Simulation summary

We ran the learned potential PET-OMat, at its own relaxed structure and not DFT's on SmInGa6 [Fm-3m, #225] and found that its volume after relaxation with a machine learning potential is 21.59 A^3/atom, its formation energy from a machine learning potential at its own optimized geometries is -0.182 eV per atom and its MLIP energy above competing phases (MLIP-relaxed structures) is 109 meV/atom.
We ran DFT-r2SCAN on Ba2WMoO6 [Fm-3m, #225] and found that its mean atomic volume is 14 A^3/atom.